Q: What does r2SCAN give for B2 NbRu (Pm-3m)?
A: The calculated energy gap is 0.00 eV.